Simulation summary

GaN (wurtzite), Ca content 4.17% and Ge content 4.17% of cation sites, stress-free, one quasi-random Ga44Ca2Ge2N48 cell, lowest unconstrained path found for polarization reversal in 48 formula units / DFT-r2SCAN (remark: not checked against measurements) / switching barrier 105.2 meV per formula unit
polar orthorhombic Hf0.5Zr0.5O2 (space group 29) with cation-site Sc at 12.5% and compensating O vacancies on 3.12% of the O sublattice, (001) film at +2% biaxial strain, one quasi-random Hf14Zr14Sc4O62 cell, uniform polarization reversal with the polar and spacer layers swapping roles / DFT (LDA) (remark: not checked against measurements) / switching barrier 37.1 meV per formula unit / energy of the reversed state relative to the start, with the dopants left in place 22.4 meV per formula unit / spontaneous polarization (half the charge switched along c) 39.6 μC/cm²